We ran scalar-relativistic Hartree-Fock on the isolated neutral N–Cl diatomic system (lowest electronic state found, relative to the separate atoms) (remark: not checked against measurements) and found that its interaction energy at a separation of 1.4 Å is 0.396 eV. We ran scalar-relativistic LDA on the isolated neutral Nb–Bi diatomic system (lowest electronic state found, relative to the separate atoms) (remark: not checked against measurements) and found that its interaction energy at a separation of 0.9 Å is 464.4 eV and its interaction energy at a separation of 1 Å is 295.4 eV. When the isolated neutral He–Cu diatomic system (lowest electronic state found, relative to the separate atoms) is calculated with scalar-relativistic LDA (remark: not checked against measurements), the interaction energy at a separation of 0.05 Å is 11415.8 eV, the interaction energy at a separation of 0.07 Å is 7174.3 eV, the interaction energy at a separation of 0.1 Å is 4215.6 eV, the interaction energy at a separation of 0.125 Å is 2953.8 eV, the interaction energy at a separation of 0.15 Å is 2167.5 eV and the interaction energy at a separation of 0.2 Å is 1258.0 eV. When the isolated neutral Na–Ge diatomic system (lowest electronic state found, relative to the separate atoms) is calculated with scalar-relativistic CCSD(T) (remark: not checked against measurements), the interaction energy at a separation of 1.6 Å is 5.814 eV, the interaction energy at a separation of 1.8 Å is 2.430 eV, the interaction energy at a separation of 2 Å is 0.487 eV, the interaction energy at a separation of 2.2 Å is -0.566 eV and the interaction energy at a separation of 2.4 Å is -1.079 eV. We ran scalar-relativistic Hartree-Fock on the isolated neutral P–Mo diatomic system (lowest electronic state found, relative to the separate atoms) (remark: not checked against measurements) and found that its interaction energy at a separation of 0.2 Å is 11406.6 eV, its interaction energy at a separation of 0.25 Å is 6984.3 eV, its interaction energy at a separation of 0.3 Å is 4574.9 eV, its interaction energy at a separation of 0.35 Å is 3179.3 eV, its interaction energy at a separation of 0.4 Å is 2289.8 eV and its interaction energy at a separation of 0.45 Å is 1639.3 eV. When an isolated pair of neutral K and Au atoms (lowest electronic state found, relative to the separate atoms) is calculated with scalar-relativistic Hartree-Fock (remark: not checked against measurements), the interaction energy at a separation of 0.7 Å is 684.0 eV, the interaction energy at a separation of 0.8 Å is 407.8 eV, the interaction energy at a separation of 0.9 Å is 250.4 eV, the interaction energy at a separation of 1 Å is 159.2 eV, the interaction energy at a separation of 1.1 Å is 104.0 eV and the interaction energy at a separation of 1.2 Å is 69.12 eV. When the isolated neutral Ga–Sr diatomic system (lowest electronic state found, relative to the separate atoms) is calculated with scalar-relativistic r2SCAN (remark: not checked against measurements), the interaction energy at a separation of 2 Å is 3.223 eV, the interaction energy at a separation of 2.2 Å is 1.132 eV, the interaction energy at a separation of 2.4 Å is 0.027 eV and the interaction energy at a separation of 2.6 Å is -0.484 eV. When the isolated neutral Pd–Te diatomic system (lowest electronic state found, relative to the separate atoms) is calculated with scalar-relativistic Hartree-Fock (remark: not checked against measurements), the interaction energy at a separation of 0.35 Å is 9020.1 eV, the interaction energy at a separation of 0.4 Å is 6242.7 eV, the interaction energy at a separation of 0.45 Å is 4524.9 eV, the interaction energy at a separation of 0.5 Å is 3373.7 eV, the interaction energy at a separation of 0.6 Å is 1925.9 eV and the interaction energy at a separation of 0.7 Å is 1113.4 eV. When an isolated pair of neutral Cr and Pt atoms (lowest electronic state found, relative to the separate atoms) is calculated with scalar-relativistic LDA (remark: not checked against measurements; lacks spin-orbit coupling, which matters here), the interaction energy at a separation of 1 Å is 140.9 eV, the interaction energy at a separation of 1.1 Å is 84.26 eV, the interaction energy at a separation of 1.2 Å is 50.09 eV, the interaction energy at a separation of 1.3 Å is 28.87 eV, the interaction energy at a separation of 1.4 Å is 15.90 eV and the interaction energy at a separation of 1.5 Å is 7.877 eV. When the isolated neutral Fe–W diatomic system (lowest electronic state found, relative to the separate atoms) is calculated with scalar-relativistic LDA (remark: not checked against measurements; lacks spin-orbit coupling, which matters here), the interaction energy at a separation of 1 Å is 120.0 eV, the interaction energy at a separation of 1.1 Å is 67.68 eV, the interaction energy at a separation of 1.2 Å is 36.48 eV, the interaction energy at a separation of 1.3 Å is 17.91 eV, the interaction energy at a separation of 1.4 Å is 7.116 eV and the interaction energy at a separation of 1.5 Å is 1.031 eV. We ran scalar-relativistic Hartree-Fock on the isolated neutral Ar–La diatomic system (lowest electronic state found, relative to the separate atoms) (remark: not checked against measurements) and found that its interaction energy at a separation of 3.25 Å is 0.237 eV and its interaction energy at a separation of 3.5 Å is 0.157 eV. When an isolated pair of neutral Nb and Sn atoms (lowest electronic state found, relative to the separate atoms) is calculated with scalar-relativistic Hartree-Fock (remark: not checked against measurements), the interaction energy at a separation of 0.35 Å is 8188.5 eV, the interaction energy at a separation of 0.4 Å is 5617.5 eV, the interaction energy at a separation of 0.45 Å is 4009.7 eV, the interaction energy at a separation of 0.5 Å is 2966.6 eV, the interaction energy at a separation of 0.6 Å is 1717.2 eV and the interaction energy at a separation of 0.7 Å is 1012.5 eV.